Calculated properties

La2NiN3 in Immm was studied in r²SCAN, where its absorption of a small sphere in water (400 to 700 nm) equals 13 μm²/μm³ and its absorption of a small sphere in water (700 to 1350 nm) equals 6.1 μm²/μm³.
Ni3Pd2In8 in Cmmm, #65 was studied in r²SCAN, where its absorption of a small sphere in water (400 to 700 nm) equals 17 μm²/μm³ and its absorption of a small sphere in water (700 to 1350 nm) equals 5.8 μm²/μm³.
Within r²SCAN, NiRhAl2 in Pmma, #51 is found to have an absorption of a small sphere in water (400 to 700 nm) of 24 μm²/μm³ and an absorption of a small sphere in water (700 to 1350 nm) of 5.9 μm²/μm³.
Mg5ZrIr6 in Cmmm, #65 was studied in r²SCAN, where its absorption of a small sphere in water (400 to 700 nm) equals 19 μm²/μm³ and its absorption of a small sphere in water (700 to 1350 nm) equals 7.0 μm²/μm³.
Within r²SCAN, HfNbB4 in Immm, #71 is found to have an absorption of a small sphere in water (400 to 700 nm) of 19 μm²/μm³ and an absorption of a small sphere in water (700 to 1350 nm) of 4.7 μm²/μm³.
Within r²SCAN, La2AlGe3 in Pmm2, #25 is found to have an absorption of a small sphere in water (400 to 700 nm) of 19 μm²/μm³ and an absorption of a small sphere in water (700 to 1350 nm) of 4.5 μm²/μm³.
Within r²SCAN, Pd3PtSi4 in Pm, #6 is found to have an absorption of a small sphere in water (400 to 700 nm) of 13 μm²/μm³ and an absorption of a small sphere in water (700 to 1350 nm) of 8.3 μm²/μm³.
Within r²SCAN, LaAgAu2 in Fm-3m, #225 is found to have an absorption of a small sphere in water (400 to 700 nm) of 30 μm²/μm³ and an absorption of a small sphere in water (700 to 1350 nm) of 4.7 μm²/μm³.